Task: estimate the PBE+rVV10L result for RuFe2Mn3As3 (No. 38) (remark: doubtful: it includes the strain energy of another functional's geometry).
Answer: excess enthalpy over a mechanical mixture of P-62m MnFeAs and P-62m MnRuAs 4.873 meV/atom